Computed values

Compound; Space group; Case; Functional; Remark; Result
trigonal Co₃Cu₄Fe₃; P3m1; -; PBEsol; -; "near-Fermi-level density of states (DOS, window half-width ≈ 0.2 eV) 0.824 states/eV per atom; spin polarization near EF -33.55 %; largest single-site spin moment (m_max) 2.272 μB"
Sc2Al; P63/mmc; +1% biaxial strain in the (10-10) plane; r2SCAN; -; "near-Fermi-level density of states (DOS, window half-width ≈ 0.2 eV) 1.206 states/eV per atom; E_strained − E_unstrained 1.745 meV per atom; average in-plane stress (σxx + σyy)/2 (tensile > 0) 1.395 GPa"
TaCo4Si5; P4/mmm; on the lattice of TaCo4Al5; optB86b-vdW; -; "near-Fermi-level density of states (DOS, window half-width ≈ 0.2 eV) 0.776 states/eV per atom; spin polarization near EF -41.09 %; largest single-site spin moment (m_max) 0.605 μB"
cubic potassium nickel trichloride; Pm3̄m; -; r2SCAN; "not the ground state; doubtful"; "near-Fermi-level density of states (DOS, window half-width ≈ 0.2 eV) 0.326 states/eV per atom; VRH shear modulus G 27.90 GPa; polycrystalline Young's modulus (Hill) 70.72 GPa; elastic modulus C11 87.21 GPa; elastic modulus C12 32.45 GPa; elastic modulus C44 28.25 GPa"